hydroxylated monoclinic HfO2(-111), with 2.3 terminal OH and 2.3 bridging OH per nm², surface Hf atom (bonded to 6 O, and to O of the adsorbate; 1.6 Å below the adsorbate-free surface's top heavy atom; one of 2 alike) beside intact adsorbed SO2, coverage 0.76 per nm² by PBEsol ΔSCF on r2SCAN+rVV10 geometries (remark: its lab check passed, but had no case like this; less sure for a transition metal in a compound) → core-level Hf 4f7/2 binding-energy shift (relative to the substrate's own line) 0.28 eV